| crystal | space group | system | theory | result | observed |
|---|---|---|---|---|---|
| Be1 Mg1 Se2 | I-42d, No. 122 | - | HSE06 | theoretical min. direct gap 3.65 eV | - |
| BaIn2BiSb | R-3m | start: HSE06 | G₀W₀@HSE06 with spin-orbit coupling | class margin from G₀W₀ quasiparticle energies 0.85 eV; signed inversion gap at the G0W0 level (negative when bands are inverted) -0.93 eV; persistent inversion energy in the single-shot GW approximation -0.85 eV | - |
| InGaSbSe | P-3m1 | - | r2SCAN+rVV10 | shear modulus 20 GPa; Young's modulus (Y) 51 GPa | - |
| Li1 Ni1 O4 V1 | C2/c, No. 15 | - | r2SCAN+U | crystallographic density Dx 4.36 g/cm^3 | Li1 Ni1 O4 V1 (spinel, Fd-3m): density 4.328 g/cm³ (X-ray density) |
| Cr7 Ge1 | P4/nmm, No. 129 | - | r2SCAN | crystallographic density Dx 6.93 g/cm^3; E_hull (compound itself excluded from the hull) 18 meV atom⁻¹; cohesive energy (E_coh) 3.52 eV atom⁻¹; density of states at the Fermi level 0.31 per eV per atom | - |
| Ge1 S5 Sr2 Zn1 | Pca21, No. 29 | - | r2SCAN | crystallographic density Dx 3.65 g/cm^3; E_hull (compound itself excluded from the hull) 34 meV atom⁻¹; cohesive energy (E_coh) 4.09 eV atom⁻¹ | - |
| Ga1 Mg1 N3 Zr1 | R3m, No. 160 | - | HSE06 | theoretical electronic band gap 2.6 eV | - |
| orthorhombic LaInO3 | Pnma | - | HSE06 | total magnetic moment per atom 0.0 μ_B/atom | - |